Calculations on outward diffusion of C at the Al-terminated Al3Ti(110) surface (1.4 C atoms/nm², from its most stable site 2.15 to 5 Å deep to that up to 2.15 Å deep) with r2SCAN+rVV10 on rescaled rev-vdW-DF2 geometries (remark: not checked against measurements; a whole plane shifted sideways, so it may depend on the slab's size) yield an overall energy barrier without zero-point correction of 1.97 eV.
Calculations on CH3NH2* → CH2NH2* + H* on Si/Ti-terminated Ti5Si3(0001) with harmonic transition-state theory on r2SCAN+rVV10//rev-vdW-DF2 (remark: the same calculation in rev-vdW-DF2 missed its lab check on barriers; run without spin, with rev-vdW-DF2's change with spin added; the program warned about an electronic state) yield a log10 of the forward rate coefficient in s⁻¹ at 200 °C of 7.9, a log10 of the forward rate coefficient in s⁻¹ at 300 °C of 8.7, a log10 of the forward rate coefficient in s⁻¹ at 400 °C of 9.2, a base-10 logarithm of the per-site reverse rate constant in s⁻¹ at 300 °C and unit coverages of -7.8 and a log10 of the reactive sticking coefficient at 300 °C of 0.0.
Calculations on the band of the antisymmetric W-F stretch of F bonded to W (mixed with the W-O stretch of OH bonded to Ga and W; the lower in wavenumber of 2 such; one mode per cell) at the reacting site after the step O-WF5* + H2O → O-WF4(OH)* + HF (earlier: WF6 binds at O-H and loses F as HF) on amorphous InGaZnO4 surface with 6.9 OH groups per nm² (1.2 nm² cell) with r2SCAN+rVV10 (remark: not checked against measurements; one small patch, and a learned potential made the glass; the product may have lower forms) yield an IR band intensity per simulation cell (electric field along the surface normal) of 0.6 km/mol.
With ωB97M-V//ωB97X-D3(BJ), we obtain for the gas-phase protolysis RhCp(CO)2 + CH3C(O)OH → Rh(CH3C(O)O)(CO)2 + CpH (remark: this method missed its lab check on activation energies; part of the path wasn't followed, so the barrier may be higher) an enthalpy of activation at 298 K (singlet pathway, from separated reactants) of 94.8 kJ/mol.
With LAK on r2SCAN geometries, we obtain for an O atom (bonded to 3 In and 1 Zn; 2.90 Å from the defect) at an O vacancy with one H 3.9 Å away (charge -1; as H on metal; the missing O was bonded to 2 Ga and 1 Zn; the metals nearest to the vacant site are Ga at 1.3 Å, Ga at 2.1 Å, In at 2.1 Å, Ga at 3.3 Å and Ga at 3.4 Å) in amorphous In-Ga-Zn oxide (In:Ga:Zn = 1:2:1) (remark: such values missed their lab check; a learned potential made the glass; metals trap two of the electrons, and in HSE06 such forms are almost never as stable as charge +1) a NQCC C_Q for ¹⁷O of 2.15 MHz.
With r2SCAN on r2SCAN+rVV10 geometries, we obtain for intact adsorbed HCOOH on bare In0.5Ga0.5As(110) (coverage 0.69 per nm²) (remark: the alloy is an ordered stand-in) a vacuum level with the adsorbate relative to that of the adsorbate-free surface of -0.36 eV.
With DFT-r2SCAN, we obtain for Mn at an interstitial site in Si2CN4 (space group No. 41) (remark: a lower state may be missing) an unpaired-electron count n_unp at a net charge of +2 of 5, an unpaired-electron count n_unp at a net charge of +1 of 4, an unpaired-electron count n_unp at a net charge of 0 of 3, an unpaired-electron count n_unp at a net charge of -1 of 4, an unpaired-electron count n_unp at a net charge of -2 of 3 and a local magnetic moment on the Mn atom in charge state +2, within its PAW sphere of 4.45 μB.
With G0W0 from r2SCAN + r2SCAN relaxation energies, we obtain for Au substituting for Al in ordered Ga0.25Al0.75P (space group No. 215) (an ordered alloy) (remark: spin-orbit coupling matters here, and is left out; less sure for a partly filled d or f shell; not converged with the cell's size; not checked against measurements) an E(−1/−2) - E_VBM of 1.57 eV.
With optB88-vdW//rev-vdW-DF2, we obtain for MoO2Br2(a) → MoOBr2(a) + O(a) on the Mo(110) surface with a preadsorbed boron density of 23.2 atoms/nm² (1.12 nm² cell) (remark: the same calculation in rev-vdW-DF2 missed its lab check on clean surfaces' barriers; a ligand has nearly left the adsorbed molecule) a forward barrier E_a,fwd, referenced to the adsorbed reactant of 0.26 eV.
With r2SCAN+rVV10, we obtain for polar orthorhombic (Pca21) ZrO2 with In on 6.25% of the cation sites and compensating vacancies on 1.56% of the O sites (clamped to the polar phase's (111) plane at 0% biaxial strain, in its own lowest orientation, one quasi-random Zr30In2O63 cell) a mean net Bader charge of In of 2.00 e, a mean net Bader charge of Zr of 2.69 e and a mean net Bader charge of O of -1.34 e.
Calculations on an O atom (neighbours Zn at 1.88 Å (which has 2 O), Zn at 1.99 Å (4 O), Zn at 2.10 Å (5 O), Zn at 2.13 Å (4 O); 2.88 Å from the defect) at an O vacancy holding one H (charge 0; as H on metal; the missing O was bonded to 2 Ga and 1 Zn; nearest metals Zn at 1.6 Å, Ga at 1.9 Å, Ga at 2.1 Å, Zn at 3.1 Å and Zn at 3.5 Å) in amorphous GaZnO_x (Ga/Zn = 1/2) with DFT-r2SCAN (remark: not checked against measurements; a learned potential made the glass; this form is never the stable one in HSE06) yield a ¹⁷O isotropic hyperfine coupling constant of -24.3 MHz, a ¹⁷O hyperfine coupling A_xx (smallest-magnitude principal value) of -12.8 MHz, an intermediate-magnitude ¹⁷O A-tensor principal component of -13.0 MHz and a ¹⁷O hyperfine principal value (largest in magnitude) of -47.0 MHz.
With r2SCAN+rVV10, we obtain for polar orthorhombic Hf0.5Zr0.5O2 (Pca2₁) with N on 3.12% of anion sites, charge-compensated by vacancies on 1.56% of O sites (clamped to the polar phase's (001) plane at -2% biaxial strain, in its own lowest orientation, one quasi-random Hf16Zr16O61N2 cell) an ECN(Hf) of 6.7, a mean bond distance of Hf to its bonded neighbours of 2.131 Å, an ECN(Zr) of 6.6, a mean bond distance of Zr to its bonded neighbours of 2.141 Å, an ECN(O) of 3.4 and a mean bond distance of O to its bonded neighbours of 2.135 Å.
Calculations on a C atom (in C3H5O2; bonded to 2 H and 2 C) of reacted EtCOOH (split into C3H5O2 (on Hf) and H (on O)) on clean (-111)-oriented monoclinic HfO2 surface (coverage 0.76 per nm²) with PBEsol ΔSCF on r2SCAN+rVV10 geometries (remark: not checked against measurements; other products may be lower) yield a core-level C 1s binding-energy shift (relative to C bonded to 2 H and 2 C in gaseous EtCOOH) of -0.97 eV.
Calculations on the B-Cd pair (B_Ga–Cd_Ga) in wurtzite GaN (charge 0, spin 1/2, about C1 symmetry, nucleus: Ga with 4 N at 1.93 to 2.03 Å, 2.03 Å from the atom with the most spin) with DFT-HSE06 (remark: the isotropic part lacks core polarization) yield a ⁶⁹Ga A-tensor eigenvalue of least magnitude of -86.9 MHz, a middle principal value of A(⁶⁹Ga) by magnitude of -89.1 MHz and a gallium-69 hyperfine parameter along the principal axis of strongest coupling of -90.5 MHz.
With r2SCAN molecular dynamics, we obtain for the recoil ejection of SO from the surface of monolayer of MoS2, then modified (S replaced by 2 O: 2.9 per nm²) (kick along the outward normal to the group SO as a whole, which has 2 S-O bonds to the surface and whose S lies 0.87 Å below the highest atom, 1.40 nm² cell at 0 K, one trajectory after a recoil of 2.449 eV, the departing fragment being the kicked atoms with any ligands that hung on them, less any that have broken away) (remark: may be off, as the trajectory didn't conserve energy well) a Δz(t = 469.8 fs) of the outgoing fragment of 3.51 Å and a Δz(t = 556.8 fs) of the outgoing fragment of 4.01 Å.
With r2SCAN+rVV10, we obtain for CH4 adsorbed on graphite(0001) (coverage 0.77 per nm², intact) an energy cost of deforming the surface to its adsorbed geometry of 0.00 eV, a distortion energy of the adsorbate, E_dist,ads of 0.00 eV, an interaction energy of adsorbate and substrate frozen in their adsorbed geometries of -0.15 eV, an E_ads,nl (nonlocal dispersion part of the adsorption energy) of -0.11 eV, a ΔZPVE upon adsorption of 0.02 eV and a highest harmonic vibrational frequency of the adsorbate of 3146 1/cm.
Calculations on dissociation of adsorbed SiI2N(CH3)2 into adsorbed N(CH3)2 and SiI2 on the (110) surface of tetragonal MoSi2, Mo/Si-terminated with RPBE//rev-vdW-DF2 (remark: not checked against measurements; an adsorbate has partly split) yield a Δ_rE for separately adsorbed species of 0.69 eV.
With rev-vdW-DF2, we obtain for the RhF4 adsorbate on the RhAl(110) slab with mixed Al–Rh termination and a pre-existing C adlayer of 7.9 atoms/nm² (1.01 nm² cell) (remark: this method missed its lab check on clean surfaces; the surface itself rearranges; the layer rearranges into a lower form than its reference; the layer has a lower arrangement that the search missed; may include a further rebuilding of the surface; the layer is metastable) a chemisorption or physisorption energy (negative if bound) of -8.99 eV and an adsorption energy relative to that on the clean surface (positive = destabilized) of -2.44 eV.
Calculations on the Ca-vacancy pair (Ca_Al–V_O) in sapphire (Al2O3) (charge -1, atom: Al with 5 O at 1.85 to 2.02 Å, 1.8 Å from the defect) with DFT-r2SCAN (remark: the vacancy's electrons may be shared out unevenly) yield a net Bader charge on Al in the ground state of 1.38 e and a shift in the QTAIM atomic charge of Al from its value in the defect-free crystal of -1.13 e.
With DFT-r2SCAN, we obtain for an H atom (of a hydroxyl; nearest O at 0.979 and 1.99 Å; its O has Ga at 1.89 Å (which has 4 O), Ga at 2.14 Å (5 O)) at interstitial H (charge +1; as a hydroxyl; nearest metals Ga at 2.3 Å, Ga at 2.6 Å, Ga at 2.7 Å, Ga at 3.1 Å and Ga at 3.3 Å) in amorphous GaZnO_x (Ga/Zn = 2/1) (remark: such values missed their lab check, which had only other elements; a learned potential made the glass; includes a lasting rearrangement of the glass) a ²H quadrupole coupling constant C_Q of 0.256 MHz and an electric field gradient asymmetry parameter of 0.09.
Calculations on gaseous SnClI (name: chloroiodotin) with G0W0@ωB97X-D3(BJ)//ωB97X-D3(BJ) (remark: not checked against measurements) yield an electron binding energy of occupied level 8, numbered downward from the highest with degenerate levels taken together of 24.5 eV.
With DFT-r2SCAN, we obtain for manganese at the coincidence-lattice interface of rhodium (111) with the nitrogen-terminated (111) face of TiN (substituting on the most open Rh site, one solute atom per 1.00 nm², matched at 16:13 surface cells, rotated by 13.9°, TiN strained by -0.4% and -0.4%) (remark: not checked against measurements; an idealized interface, with no sites tried inside the TiN) a segregation energy from substitutional solution in bulk rhodium (negative when the solute is bound) of -0.11 eV.
With r2SCAN-D4/SMD//B3LYP-D4, we obtain for the aqueous cleavage of the Si-O bond of Si(OH)3-OGe(OH)3 (a cluster model of SiGe's oxide) by HF2⁻ with NH4⁺ (3 further explicit waters, etchant at 1 mol/L, its parts already together, associative path) (remark: this method missed its lab check) a ΔG‡ at 25 °C (maximum rise in G from the reactants or any prior minimum) of 46.4 kJ/mol and a log10 of the pseudo-first-order Eyring rate constant per bond in s⁻¹ at 25 °C and 1 mol/L preassociated etchant of 4.7.
With PBE0-D3(BJ)/SMD//B3LYP-D4, we obtain for H2O2-mediated Sc-N cleavage of cluster ScF2(H2O)-NHSc(OH)2(H2O) (modelling ScN) in aqueous solution, O-O bond kept (3 further explicit waters, etchant at 1 mol/L, an alternative to the lowest path found, a path on which the metal first binds the new group) (remark: this method missed its lab check; the metal has fewer neighbors than in many solids, so may react far more easily than its film; the metal may hold too few waters; ωB97M-V's barriers on metals are below measured ones; forms with a further bridge, which can be much lower, were left out) a ΔG‡ at 25 °C (maximum rise in G from the reactants or any prior minimum) of 58.0 kJ/mol.